First-principles data

| Compound | Space group | Case | Theory | Remark | Result |
|---|---|---|---|---|---|
| Ni2Al3 | #164 | C interstitial migration | r2SCAN | not checked against measurements | classical (001) in-plane migration barrier (no ZPE) 0.52 eV; ZPE-corrected diffusion barrier in the (001) plane 0.49 eV |
| clean Ru(0001) | - | reaction RuO4 → RuO3* + O* at a full inhibitor layer of bis(dimethylamino)dimethylsilane (bound by SiMe2(NMe2)2 → SiC6H17N2* + ½ H2; 1.9 per nm²), 1.57 nm² cell, gas at 10 Pa | transition-state theory on r2SCAN+rVV10 | not checked against measurements; from a constrained structure, not a true saddle; other bonds change too; the inhibitors move aside, over an unknown barrier; with estimated vibrations | lg(k_rev/s⁻¹), T = 250 °C -1.4 |